Bi2Sb2S2TeSe3 (Cm) by SCAN → direction-averaged hole mass m$_{h}$ (harmonic mean) 0.489 mₑ
monoclinic MgPb$_{7}$Se$_{4}$S$_{4}$ (Cm) by DFT (PBEsol) → direction-averaged hole mass m$_{h}$ (harmonic mean) 0.249 mₑ, ΔH$_{mix}$ relative to MgPb$_{7}$Se$_{8}$ (C2/m) and MgPb$_{7}$S$_{8}$ (C2/m) 7.834 meV per atom
tetragonal KCuSi$_{2}$ (P4/mmm) by DFT (r2SCAN) → direction-averaged hole mass m$_{h}$ (harmonic mean) 0.586 mₑ
monoclinic K$_{2}$Na$_{2}$PbO$_{4}$ (C2/m) by DFT (r2SCAN) (remark: doubtful) → direction-averaged hole mass m$_{h}$ (harmonic mean) 2.180 mₑ
rhombohedral NaLi$_{3}$Au$_{4}$Br$_{8}$ (R$\bar{3}$m) by vdW-DF2 → direction-averaged hole mass m$_{h}$ (harmonic mean) 1.473 mₑ
triclinic NbS$_{2}$F$_{2}$ (P$\bar{1}$) by rVV10 (remark: doubtful) → direction-averaged hole mass m$_{h}$ (harmonic mean) 3.856 mₑ
orthorhombic SrSnS$_{2}$ (Pmn2$_{1}$) by DFT (PBEsol) (remark: doubtful) → direction-averaged hole mass m$_{h}$ (harmonic mean) 0.183 mₑ
Mg3SSe2 (Cc) by DFT-LDA (remark: doubtful) → direction-averaged hole mass m$_{h}$ (harmonic mean) 0.524 mₑ